Calculated properties

H at an interstitial site near the interface between (001)-oriented silicon and its SiO2 overlayer in model 3, 5.6 Å into the amorphous SiO2 from interface 1, bonded to 1 O at charge +1, bonded to 1 Si at charge -1 by hybrid DFT (HSE06) (remark: one site in one model; one charge is only metastable; a lower state of another sort isn't counted; this method missed its lab check) => Et − Ev (+1/0), Si 1.66 eV, trap level depth Ec − Et for the +1/0 transition, relative to Ec of silicon -0.54 eV, ε(+1/0) − E_VBM, a-SiO2 5.43 eV, EC − Et (+1/0, a-SiO2) 2.04 eV
interstitial hydrogen near the interface between Si4O5N2 and Si(001), 4.3 Å into the amorphous Si4O5N2 from interface 1, bonded to 1 N at charge +1, bonded to 1 Si at charge -1 by TASK (remark: one site in one model; the same calculation in HSE06 missed its lab check) => Et − Ev (+1/-1), Si 0.37 eV
Si dangling bond back-bonded to two Si atoms and one O atom near the interface of a Si(001)/SiO2/Al-doped HfO2 stack, 0.6 Å into the Si from interface 1, the upper (001) face of Si against SiO2 by HISS (remark: one site in one model; one charge is only metastable; the same calculation in HSE06 failed its lab check) => Et − Ev (0/-1), Si 1.56 eV
oxygen vacancy near the HfO2/Si(001) interface, 3.2 Å into the amorphous HfO2 from interface 2, the lower (001) face of Si against HfO2, at a site bonded to 3 Hf by hybrid DFT (HSE06) (remark: one site in one model; this method missed its lab check) => Et − Ev (+1/0), Si 1.06 eV, trap level depth Ec − Et for the +1/0 transition, relative to Ec of silicon 0.06 eV, ε(+1/0) − E_VBM, a-HfO2 3.82 eV, EC − Et (+1/0, a-HfO2) 1.73 eV
nitrogen vacancy near the Si3N4/Si(001) interface, 0.3 Å into the amorphous Si3N4 from interface 1, at a site bonded to 3 Si by TASK (remark: one site in one model; one charge is only metastable; a nearby site is lower; a lower state of another sort isn't counted; the carrier is trapped on other atoms nearby; the defect moves or rebonds away from this site; not converged with the cell's size; the same calculation in HSE06 missed its lab check) => Et − Ev (+1/0), Si -0.28 eV